Simulation summary

- monoclinic LaTeO4F in C2/m, (110) surface plane, 11.8 Å thick layer: DFT (PBEsol) EA 5.7 eV
- CdBa2B2O6, (100) slab, around 8 angstroms thick, outermost barium swapped out for calcium: r2SCAN meta-GGA EA 2.5 eV